Within a dielectric-dependent hybrid+SOC, CaZrO3/Sr0.5Pb0.5Sn0.5Ti0.5O3 on CaZrO3(001) (remark: this method failed a lab check: barrier for electrons) is found to have a ΔE_c (second layer relative to the first layer) of -1.211 eV.
Within r2SCAN+rVV10 with HSE06 band edges, Fe(110) on ZrO2(111) (baddeleyite structure) is found to have an electron barrier height of 1.15 eV.
Within HSE06+SOC, In0.8125Al0.1875As0.625P0.375/InAs, (001) orientation, at the in-plane lattice constant of InP is found to have a ΔE_c (second layer relative to the first layer) of -0.449 eV, a ΔE_v (first layer relative to the second layer) of -0.341 eV, a computed band gap E_g of the first layer of 1.108 eV and a computed band gap E_g of the second layer of 0.319 eV.
ThOTe(001) covered by Ba2ZnN2(001) was studied in r2SCAN+rVV10, where its work of separation (WoS) equals 0.71 J/m^2, its minimum atom–atom distance between film and substrate equals 3.72 Å and its potential step due to the interface dipole equals -2.98 eV.
Y2SiO5(11-1) on BaTe3(101) was studied in r2SCAN+rVV10 with HSE06 band edges, where its ΔE_v (film relative to the substrate) equals -2.52 eV and its ΔE_c (film relative to the substrate) equals 2.66 eV.
WN on GaN(000-1) was studied in DFT (r2SCAN), where its interface energy E_int equals -0.49 J/m^2.
Within hybrid DFT (HSE06), Pt in place of Co at the interface of CoSi2(111) on Si(111), type B (1.95×10¹⁴ per cm²) (remark: the contact is strongly strained; an idealized interface; the same calculation in r2SCAN failed its lab check) is found to have an interface segregation energy with respect to a bulk-like site in CoSi2 of 0.50 eV.
P63mc MgTe(10-10) on P2/c LuTaO4(010) was studied in r2SCAN+rVV10 with HSE06 band edges, where its ΔE_v (film relative to the substrate) equals 3.38 eV and its ΔE_c (film relative to the substrate) equals 0.78 eV.